Calculated properties

r²SCAN gives a neutral Cu vacancy (site 4 of 5) in Pt4NiCu11 (Fmmm) (32-atom cell) a density of states within about 0.4 eV of the Fermi level of 0.639 states/eV per atom. r2SCAN+rVV10 gives a substitutional silver impurity (Ag_Mn) (site 4 of 4) in manganese metal (Mn) (#217) (site fraction 1/29) (remark: doubtful: the run may have ended in a false, metastable or unconverged electronic or spin state) a density of states within about 0.4 eV of the Fermi level of 1.101 states/eV per atom, a spin polarisation near the Fermi level of -35.40 %, a net spin moment of the cell of 99.21 μB and a largest spin moment on one atom of 3.843 μB. HSEsol predicts that CaPtAuAl2 (P4/nmm) has a density of states within about 0.4 eV of the Fermi level of 0.432 states/eV per atom. r²SCAN gives a neutral indium monovacancy (V_In) (next to 4 In and 8 Ti) in Ti4AgIn3 (#139) (32-atom supercell) a density of states within about 0.4 eV of the Fermi level of 1.048 states/eV per atom. SG4 gives W substituting for Nb (next to 2 Au and 12 Nb) in Nb3Au2 (I4/mmm) (6.67% W) a density of states within about 0.4 eV of the Fermi level of 0.639 states/eV per atom. r2SCAN+rVV10 gives a neutral Si-on-Tc antisite in TcSi (P213) (32-atom cell) a density of states within about 0.4 eV of the Fermi level of 0.597 states/eV per atom. r2SCAN+SOC predicts that substitutional tin on the magnesium site (Sn_Mg) (site 1 of 2) in ordered Ba2.5Sr0.5Mg2 (#123) (site fraction 1/16) has a density of states within about 0.4 eV of the Fermi level of 0.990 states/eV per atom. r2SCAN+SOC gives a neutral Sn vacancy in Ba3AlSn2O9 (P-3m1) (30-atom cell) a density of states within about 0.4 eV of the Fermi level of 0.819 states/eV per atom. r2SCAN+SOC gives TaNbGe (#62) a density of states within about 0.4 eV of the Fermi level of 0.355 states/eV per atom. HSE06 gives substitutional silicon on the tin site (Si_Sn) in AuSnSb2 (#122) (site fraction 1/8) a density of states within about 0.4 eV of the Fermi level of 0.390 states/eV per atom. PBEsol gives a neutral interstitial helium atom (He_i) in Sr2Pt4Si3 (#5) (36-atom supercell) a density of states within about 0.4 eV of the Fermi level of 0.483 states/eV per atom. vdW-DF2 gives VWPd (#129) a density of states within about 0.4 eV of the Fermi level of 0.774 states/eV per atom. SOGGA gives a neutral N vacancy (site 4 of 4) in Ga5N4As (R3m) (30-atom cell) a density of states within about 0.4 eV of the Fermi level of 0.191 states/eV per atom. r²SCAN predicts that a neutral Mg-on-Al antisite in MgAg6Al (P4/mmm) (32-atom cell) has a density of states within about 0.4 eV of the Fermi level of 0.273 states/eV per atom. HSE06 predicts that a neutral Zr vacancy (4-fold site) in Zr3Ge (P1) (32-atom cell) has a density of states within about 0.4 eV of the Fermi level of 0.758 states/eV per atom. revTPSS predicts that substitutional tin on the tungsten site (Sn_W) in WRh3 (#194) (x_Sn = 16.7%) has a density of states within about 0.4 eV of the Fermi level of 0.700 states/eV per atom.